Simulation summary

r2SCAN meta-GGA gives CeCo9Si4 (I4/mcm) a ΔHf of -0.39 eV/atom.

r2SCAN meta-GGA gives SrHfSb2 (R-3m, no. 166) a shear modulus G of 34 GPa and a modulus of elasticity in tension of 86 GPa.

DFT (PBEsol) gives ErCuGe (P63mc, no. 186) a ΔHf of -0.73 eV/atom.

r2SCANh predicts that CoIn7Ga8Al16O48 (C2, no. 5) (remark: the magnetic order is undecided) has a net spin moment of 0.05 μ_B/atom.

r2SCAN meta-GGA gives interstitial I in TiMoAl6 (P4/mmm) (remark: with one Al atom pushed out of its site, with the framework broken) a binding energy for single-I insertion of -7.93 eV.

an optimally tuned hybrid (PBE-based) predicts that pyrochlore Y2Ge2O7 has a tuned amount of Fock exchange in the short range of 26.3 % and a mean-square spread of the Wannier orbital chosen for optimal tuning of 1.01 Å².

the study of a defect (r2SCAN, against HSE06's band edges) predicts that germanium at the gallium position in spinel ZnGa2O4 has a ΔEf of the defect at midgap under optimal growth conditions for its formation of -1.15 eV.

G₀W₀@r2SCAN gives Ba3(BO3)As (P63/mmc, no. 194) a computed G₀W₀ quasiparticle band gap of 2.96 eV.